Computed values

## amorphous HfO$_2$ on an amorphous InGaZn$_4$O$_7$ substrate, O atom (bonded to 1 H at 0.97 Å and 2 Hf at 2.13 to 2.18 Å; bonded to the added H; 4.4 Å into the amorphous HfO2 from the interface) at an O vacancy with added H (charge +3; 5.1 Å into the amorphous HfO2 from the interface) in a stack
r2SCAN ΔSCF on HSE06 geometries results
remark: atoms' shifts narrowly missed their lab check; one small model of the interface; includes a wider rearrangement of the stack; atoms move off their sites; the passivant doesn't stay bonded at the defect; the defect has rebonded away from its first site
O 1s binding energy shift relative to the average inside the defect-free amorphous HfO$_2$: 2.20 eV

## amorphous In-Zn-O with In:Zn = 2:1, O atom (neighbours Zn at 2.03 Å (which has 4 O), In at 2.14 Å (5 O), In at 2.25 Å (6 O), In at 2.29 Å (6 O); 2.67 Å from the defect) at an O vacancy (charge 0; the missing O was bonded to 3 In and 1 Zn; nearest metals In at 1.7 Å, In at 2.2 Å, Zn at 2.3 Å, In at 2.7 Å and Zn at 3.4 Å)
r2SCAN ΔSCF results
remark: not checked against measurements; a learned potential made the glass; it may ionize in a larger cell
O 1s core-level shift (CLS) from the mean O binding energy in the pristine film: 0.10 eV

## amorphous InGaZnO_x (In/Ga/Zn molar ratio 1/2/1), O atom (neighbours Ga at 1.88 Å (which has 4 O), Zn at 2.00 Å (4 O), Zn at 2.06 Å (4 O), In at 2.37 Å (7 O)), defect-free quenched configuration #5
r2SCAN ΔSCF results
remark: not checked against measurements; a learned potential made the glass
O 1s core-level shift (CLS) from the mean O binding energy in the pristine film: -0.30 eV

## amorphous In-Zn-O with In:Zn = 1:5, O atom (neighbours Zn at 1.95 Å (which has 4 O), Zn at 1.96 Å (4 O), Zn at 2.15 Å (4 O), In at 2.18 Å (6 O); 2.9 Å from the defect) at an O vacancy holding one H (charge +1; as H on metal; the missing O was bonded to 2 In and 2 Zn; nearest metals Zn at 2.0 Å, Zn at 2.0 Å, In at 2.2 Å, In at 2.9 Å and Zn at 3.2 Å)
HSE06 ΔSCF on r2SCAN geometries results
remark: not checked against measurements; a learned potential made the glass; without the cell's charged background, about 0.2 eV higher per unit of positive charge
O 1s core-level shift (CLS) from the mean O binding energy in the pristine film: 0.04 eV

## amorphous HfO$_2$ on an amorphous Al$_2$O$_3$ substrate, O atom (bonded to 3 Al at 1.80 to 1.86 Å; 4.1 Å from the defect's centre; 2.8 Å into the amorphous Al2O3 from the interface) at interstitial H (charge -1; 0.1 Å into the amorphous HfO2 from the interface) in a stack
r2SCAN ΔSCF on HSE06 geometries results
remark: atoms' shifts narrowly missed their lab check; one small model of the interface; includes a wider rearrangement of the stack
O 1s binding energy shift relative to the average inside the defect-free amorphous Al$_2$O$_3$: -0.34 eV

## Pt(111) (clean surface), O atom (in C3NiO3; bonded to C; O-C 1.13 Å) of the adsorbed product of the step Ni(CO)4 → Ni(CO)3* + CO*, coverage 0.94 × 10¹⁴ cm⁻²
PBEsol ΔSCF on r2SCAN+rVV10 geometries results
remark: not checked against measurements; the program warned about the relaxation's electronic state; the product may have lower forms; a charge-transfer final state, so the main line may lie higher
O 1s binding energy shift relative to O bonded to C in gas-phase Ni(CO)$_4$ (work function of the adsorbate-free surface added): -1.78 eV

## clean C54-TiSi$_2$(001), O atom (bonded to C, and to Ti of the surface) of intact adsorbed COS, coverage 0.64 × 10¹⁴ cm⁻²
RPBE ΔSCF on r2SCAN+rVV10 geometries results
remark: not checked against measurements; the thin slab distorts; the surface is metastable, as it has a lower form; partly dissociated, with a bond stretched by over 18%
O 1s binding energy shift relative to O bonded to C in gas-phase COS (work function of the adsorbate-free surface added): -5.77 eV

## amorphous InGaZnO_x (In/Ga/Zn molar ratio 2/3/1), O atom (neighbours Ga at 1.81 Å (which has 4 O), Ga at 1.85 Å (3 O), In at 2.24 Å (6 O); 3.26 Å from the defect) at an O vacancy (charge 0; the missing O was bonded to 1 In and 2 Ga; nearest metals Ga at 1.7 Å, Ga at 1.8 Å, In at 2.6 Å, In at 3.2 Å and Zn at 3.5 Å)
r2SCAN ΔSCF results
remark: not checked against measurements; a learned potential made the glass
O 1s core-level shift (CLS) from the mean O binding energy in the pristine film: -0.25 eV

## low-density amorphous InGaZnO$_4$ (4.75 g/cm³), O atom (neighbours Ga at 2.01 Å (which has 4 O), Zn at 2.05 Å (4 O), Zn at 2.06 Å (4 O), In at 2.23 Å (6 O); 2.28 Å from the defect) at an O vacancy (charge +2; the missing O was bonded to 2 Ga and 2 Zn; nearest metals Ga at 1.7 Å, Zn at 2.1 Å, Ga at 2.5 Å, Zn at 2.7 Å and Ga at 3.1 Å)
LAK ΔSCF on r2SCAN geometries results
remark: not checked against measurements; a learned potential made the glass; includes a lasting rearrangement of the glass; without the cell's charged background, about 0.2 eV higher per unit of positive charge
O 1s core-level shift (CLS) from the mean O binding energy in the pristine film: 0.51 eV

## amorphous In-Ga oxide (In:Ga = 1:5), O atom (neighbours Ga at 1.82 Å (which has 5 O), Ga at 1.89 Å (5 O), Ga at 1.92 Å (5 O)), defect-free, quenched sample 7
r2SCAN ΔSCF results
remark: not checked against measurements; a learned potential made the glass
O 1s core-level shift (CLS) from the mean O binding energy in the pristine film: -0.39 eV

## bare Al(111), O atom (bonded to C and Si; O-C 1.47 Å, O-Si 1.66 Å) of intact adsorbed Si(OEt)4, coverage 0.91 per nm²
RPBE ΔSCF on r2SCAN+rVV10 geometries results
remark: not checked against measurements; the hole is probably overscreened in this small cell
core-level O 1s binding-energy shift (relative to O bonded to C and Si in gaseous Si(OEt)4, after adding the adsorbate-free surface's work function): -0.01 eV

## α-cristobalite SiO$_2$(101) with 4.9 Q³ silanols/nm², O atom (in C3H9O4Si; bonded to C and Si; accepting an H bond from O) of the adsorbed product of the step O-SiHMe(OEt)* + O3 → O-SiMe(OEt)(OOOH)* (earlier: SiHMe(OEt)2 binds at O-H and loses OEt as EtOH), coverage 0.61 × 10¹⁴ cm⁻²
HSE06 ΔSCF on r2SCAN+rVV10 geometries results
remark: not checked against measurements; the product may have lower forms
core-level O 1s binding-energy shift (relative to O bonded to C and Si in gaseous SiHMe(OEt)2): 0.65 eV

## rhombohedral perovskite lanthanum aluminum oxide, Ca$_\text{La}$-Hf$_\text{Al}$ complex, charge 0, atom: O with 1 Al at 1.84 Å, 1 Hf at 2.00 Å, 1 Ca at 2.49 Å and 3 La at 2.75 to 3.07 Å, 2.0 Å from the defect
PBEsol ΔSCF on r2SCAN geometries results
remark: such values missed their lab check
O 1s XPS chemical shift relative to the defect-free host: 0.17 eV

## Ge(100)-(2×1) with one OH and one H coadsorbed on each dimer in a non-alternating arrangement along the row, O atom (in HO4Ru; bonded to H and Ru; accepting an H bond from O) of reacted RuO4 (turned into HO4Ru (with H from the slab, on Ge)), coverage 0.78 × 10¹⁴ cm⁻²
r2SCAN ΔSCF on r2SCAN+rVV10 geometries results
remark: not checked against measurements; other products may be lower
chemical shift ΔE$_b$ of the oxygen 1s binding energy relative to oxygen bonded to ruthenium in RuO$_4$ vapour: -3.43 eV
initial-state contribution to the O 1s core-level shift relative to O bonded to Ru in gas-phase RuO$_4$: -2.41 eV
final-state contribution to the O 1s core-level shift relative to O bonded to Ru in gas-phase RuO$_4$: -1.02 eV

## amorphous InGaZnO_x (In/Ga/Zn molar ratio 2/1/1), O atom (of a hydroxyl; neighbours Zn at 2.02 Å (which has 5 O), In at 2.19 Å (6 O), In at 2.56 Å (5 O); H at 0.981 Å; 0.98 Å from the defect) at two interstitial H from a split H2 (charge 0; as one H on metal and a hydroxyl; the metals nearest to either H are In at 1.7 Å, Zn at 2.5 Å, Ga at 2.6 Å, In at 2.6 Å and Ga at 3.0 Å)
r2SCAN ΔSCF results
remark: a learned potential made the glass; the structure isn't a minimum in HSE06
O 1s core-level shift (CLS) from the mean O binding energy in the pristine film: 1.48 eV

## monoclinic hafnium dioxide (P2$_1$/c, #14), Si$_\text{Hf}$-Y$_\text{Hf}$ complex, charge -1, atom: O with 1 Si at 1.64 Å, 1 Hf at 2.22 Å and 1 Y at 2.33 Å, 1.6 Å from the defect
HSE06 ΔSCF on r2SCAN geometries results
remark: such values missed their lab check
O 1s core-level shift relative to the same site in the perfect crystal: 0.42 eV
O 1s binding energy minus its site-averaged value in the defect-free lattice: 0.16 eV

## a-Al$_2$O$_3$ on SnO(001), O atom (bonded to 1 H at 0.98 Å and 2 Al at 1.78 to 1.94 Å; bonded to the added H; 1.1 Å into the amorphous Al2O3 from the interface) at a regular Sn-Al bond with added H (charge +1; 0.3 Å into the SnO from the interface) in a stack
PBEsol ΔSCF on HSE06+D3(BJ) geometries results
remark: atoms' shifts narrowly missed their lab check; one small model of the interface; the passivant doesn't stay bonded at the defect; the named bond stays whole, and another breaks; includes this model's interface dipole
O 1s BE shift (reference: mean line position inside defect-free SnO): 3.37 eV
initial-state contribution to the O 1s core-level shift relative to the mean line position inside defect-free SnO: 1.72 eV
screening contribution to the O 1s core-level shift, referenced to the average inside the SnO without the defect: 1.65 eV

## (001)-oriented monoclinic HfO$_2$ on amorphous SiO$_2$, O atom (bonded to 4 Hf at 2.13 to 2.37 Å; 2.1 Å from the defect's centre; 5.2 Å into the monoclinic HfO2 from the interface) at an O vacancy (charge +2; 5.9 Å into the monoclinic HfO2 from the interface) in a stack
PBEsol ΔSCF on HSE06 geometries results
remark: atoms' shifts narrowly missed their lab check; one small model of the interface
O 1s core-level shift relative to the same atom in the defect-free structure: 0.72 eV
O 1s ΔBE, initial-state part (with defect minus without, same atom): 0.84 eV
final-state contribution to the O 1s core-level shift relative to the same atom without the defect: -0.12 eV

## amorphous Ga2O3, O atom (neighbours Ga at 1.85 Å (which has 5 O), Ga at 1.89 Å (4 O), Ga at 1.90 Å (5 O); 2.39 Å from the defect) at an O vacancy (charge +2; the missing O was bonded to 4 Ga; nearest metals Ga at 2.0 Å, Ga at 2.1 Å, Ga at 2.5 Å, Ga at 2.7 Å and Ga at 3.1 Å)
r2SCAN ΔSCF results
remark: not checked against measurements; a learned potential made the glass; without the cell's charged background, about 0.2 eV higher per unit of positive charge
O 1s core-level shift (CLS) from the mean O binding energy in the pristine film: 0.38 eV

## SiO$_2$/Si$_{0.25}$Ge$_{0.75}$(001) stack (unstrained substrate), O atom (bonded to 2 Si at 1.62 to 1.68 Å with an angle of 161°; 3.4 Å from the defect's centre; 1.8 Å into the amorphous SiO2 from the interface) at a Ge dangling bond (backed by two Ge and one Si) (charge -1; 0.1 Å into the Si0.25Ge0.75 from the interface) in a stack
PBEsol ΔSCF on HSE06 geometries results
remark: atoms' shifts narrowly missed their lab check; one small model of the interface; the alloy is an ordered stand-in
O 1s core-level shift relative to the same atom in the defect-free structure: -0.65 eV
O 1s ΔBE, initial-state part (with defect minus without, same atom): -0.60 eV
final-state contribution to the O 1s core-level shift relative to the same atom without the defect: -0.05 eV

## SiO$_2$ on a 4H-SiC(11-20) substrate, O atom (bonded to 3 Si at 1.67 to 1.79 Å; bonded to the added Si; 1.3 Å into the amorphous SiO2 from the interface) at Si on C's site (charge +2; 0.3 Å into the 4H-SiC from the interface) in a stack
HSE06 ΔSCF results
remark: atoms' shifts narrowly missed their lab check; one small model of the interface; includes a wider rearrangement of the stack; atoms move off their sites
O 1s binding energy shift relative to the average inside the defect-free amorphous SiO$_2$: 1.83 eV

## Si(111), with one CH3 on each top Si atom, O atom (in HO2Ru; bonded to Ru) of reacted RuO4 (split into HORu (with H from the slab, on C) and 3 × O (on Si)), coverage 0.87 per nm²
HSE06 ΔSCF on r2SCAN+rVV10 geometries results
remark: not checked against measurements; other products may be lower; less sure, as electrons probably drifted into a level that the hole pulls down
chemical shift ΔE$_b$ of the oxygen 1s binding energy relative to oxygen bonded to ruthenium in RuO$_4$ vapour: -5.79 eV

## Cl-terminated Si$_{0.5}$Ge$_{0.5}$(100)-(2×1) (one Cl per dimer atom), O atom (in O3Ru; bonded to Ru) of reacted RuO4 (split into O2Ru (on Ge and Si), O (on Ge and Si) and O (on Si)), coverage 0.82 × 10¹⁴ cm⁻²
HSE06 ΔSCF on r2SCAN+rVV10 geometries results
remark: not checked against measurements; one random arrangement of the alloy; other products may be lower; less sure, as electrons probably drifted into a level that the hole pulls down
chemical shift ΔE$_b$ of the oxygen 1s binding energy relative to oxygen bonded to ruthenium in RuO$_4$ vapour: -3.29 eV

## amorphous Ga-Zn-O with Ga:Zn = 1:2, O atom (neighbours Ga at 1.92 Å (which has 4 O), Zn at 1.99 Å (4 O), Zn at 2.00 Å (4 O), Zn at 2.01 Å (4 O)), defect-free quenched configuration #7
LAK ΔSCF on r2SCAN geometries results
remark: not checked against measurements; a learned potential made the glass
O 1s core-level shift (CLS) from the mean O binding energy in the pristine film: 0.18 eV